Computed values

- FePt2, slab model of the (10-10) surface, ~15 Å thick, outermost Fe replaced by Os: DFT (r2SCAN) average DOS within approximately ±0.2 eV of the Fermi level 0.699 states/eV per atom, spin polarization P close to the Fermi level -14.80 %, largest on-site spin moment 3.385 Bohr magnetons
- TaRu5Si4, slab model of the (101) surface, with a thickness of about 9 Å, orientation given in the ordered crystal's own axes: DFT (PBEsol) average DOS within approximately ±0.2 eV of the Fermi level 0.508 states/eV per atom